Computed values

| formula | space group | theory | remark | alloy formation enthalpy from the I4mm parent compounds Pb<sub>2</sub>SnS<sub>2</sub>Te and Pb<sub>2</sub>SnS<sub>2</sub>Se [meV/atom] |
|---|---|---|---|---|
| ordered Pb<sub>2</sub>SnS<sub>2</sub>Te<sub>0.5</sub>Se<sub>0.5</sub> | No. 38 | PBE | doubtful: the cell and its end members may not have kept one structure | 7.377 |